DFT results

| compound | symmetry | system | lab value | theory | remark | result |
|---|---|---|---|---|---|---|
| AlS$_{3}$Y(121) | No. 62 | terminated by 3 S over S | - | r²SCAN | - | specific surface energy 0.57 J m-2 |
| ordered Hf$_{0.5}$Zr$_{0.5}$O$_{2}$ | No. 7 | substitutional gallium on the hafnium site complexed with substitutional gallium on the hafnium site, atomically ordered alloy | - | PBE0 | the host may rearrange around Ga_Hf–Ga_Hf(0) | (0/-2) level relative to the valence band maximum 2.06 eV |
| GaNiU | No. 189 | - | saturation moment per atom = 0.433 μB (single crystal, along c) | r²SCAN | - | magnetic moment 0.00 μ_B/atom |
| wurtzite aluminum nitride | - | substitutional hafnium on the aluminum site | - | HSE06 | further charges may be stable | (+1/0) level relative to the valence band maximum 4.96 eV; (+1/0) level's depth below the conduction band minimum 0.64 eV |
| AgAsO$_{5}$Sn | No. 15 | tin vacancy defect, equilibrated with the crystal's decomposition phases | - | r²SCAN with HSE06 band edges | - | formation energy with the Fermi level at midgap 3.85 eV |
| thortveitite (scandium disilicate) | - | hydrogen at an interstitial site | - | DD-RSH-CAM | - | (+1/-1) level relative to the valence band maximum 6.06 eV; (+1/-1) level's depth below the conduction band minimum 2.64 eV |
| ditungsten carbide (W$_{2}$C) | No. 58 | (100) surface, terminated by W over W and, on the other side, terminated by C over W | - | r²SCAN | - | mean specific surface energy 3.40 J m-2; mean direction-averaged surface stress (tensile positive) 1.8 N/m |
| B$_{2}$Co$_{2}$Nd | No. 139 | B$_\text{i}$ migration, path: the easiest | - | r²SCAN on a learned potential's paths | - | migration energy barrier 2.02 eV |
| Ca2PdO4 | Pbam | Pd on Ca's site, in equilibrium with the phases into which the crystal would decompose | - | r²SCAN with HSE06 band edges | further charges may be stable | energy of formation for net charge +2 with the electron chemical potential at the VBM -0.95 eV; energy of formation for net charge +1 with the electron chemical potential at the VBM -0.65 eV; energy of formation for net charge 0 with the electron chemical potential at the VBM 0.72 eV |
| perovskite lanthanum rhodate(010) | - | terminated by a half-occupied layer of Rh over O | - | r²SCAN | - | specific surface energy 2.08 J m-2 |
| Bi2Ti4O11 | C2/c | Bi on Ti's site, site 8f at 0.15 0.26 0.02 | - | r²SCAN with HSE06 band edges | - | (+1/-1) level relative to the valence band maximum 1.79 eV; (+1/-1) level's depth below the conduction band minimum 1.80 eV |
| L21 Ru$_{2}$SnTi(110) | - | terminated by Ru2SnTi over Ru2SnTi, from the bulk band edges | - | HSE06 | - | ionization potential (IP) 3.90 eV |